Calculated properties

- the gas-phase oxygen transfer IrCp + N2O → IrOCp + N2: PW6B95-D3(BJ)//ωB97X-D3(BJ) (remark: the same calculation in ωB97M-V missed its lab check on transition metals' reaction enthalpies; strong spin-orbit coupling is left out) ΔHr(T = 298 K) -466.4 kJ/mol